When Ca$_{3}$Cr$_{3}$(PO$_{4}$)$_{4}$ [P$\bar{1}$, No. 2] is calculated with r2SCAN+U, the ΔH$_{f}$ is -2.77 eV per atom.

When NbCuSi$_{2}$ [P4/nmm, No. 129] is calculated with r²SCAN, the ΔH$_{f}$ is -0.45 eV per atom.

When Ba3Fe2RuO9 [P-3m1] is calculated with r2SCAN+U, the ΔH$_{f}$ is -2.24 eV per atom.

When La$_{3}$Al$_{2}$I$_{2}$ [C2/m, No. 12] is calculated with r2SCAN+rVV10, the ΔH$_{f}$ is -1.02 eV per atom.

We ran r2SCAN+U on Ca$_{3}$Mn$_{2}$Ir$_{2}$O$_{12}$ [P1, No. 1] and found that its ΔH$_{f}$ is -1.98 eV per atom.

When Bi$_{2}$MnRuO$_{8}$ [Cmmm, No. 65] is calculated with r2SCAN+U, the ΔH$_{f}$ is -1.29 eV per atom.

We ran r²SCAN on Ca$_{2}$PbSnS$_{4}$ [P2/m, No. 10] and found that its ΔH$_{f}$ is -1.46 eV per atom.

When GdCo$_{2}$SiP [I4mm, No. 107] is calculated with r²SCAN, the ΔH$_{f}$ is -0.89 eV per atom.

When PtCu4Zn5 [P4/mmm] is calculated with r²SCAN, the ΔH$_{f}$ is -0.20 eV per atom.

We ran r²SCAN on YbHfP2 [R-3m] and found that its ΔH$_{f}$ is -1.60 eV per atom.

When Ac$_{3}$Ga$_{2}$RhO$_{9}$ [P$\bar{3}$m1, No. 164] is calculated with r²SCAN, the ΔH$_{f}$ is -2.75 eV per atom.

When Ca$_{3}$Cr$_{2}$O$_{8}$ [C2, No. 5] is calculated with r2SCAN+U, the ΔH$_{f}$ is -2.62 eV per atom.

We ran r2SCAN+rVV10 on C$_{12}$H$_{19}$N$_{3}$O$_{3}$ [P2$_{1}$, No. 4] and found that its ΔH$_{f}$ is -0.31 eV per atom.

When Y$_{2}$AgAu [P4/mmm, No. 123] is calculated with r²SCAN, the ΔH$_{f}$ is -0.63 eV per atom.

When Au$_{7}$In$_{2}$SnSb$_{2}$ [C2/m, No. 12] is calculated with r²SCAN, the ΔH$_{f}$ is -0.03 eV per atom.

We ran r²SCAN on Y$_{2}$Mg$_{2}$Zn$_{15}$ [R$\bar{3}$m, No. 166] and found that its ΔH$_{f}$ is -0.27 eV per atom.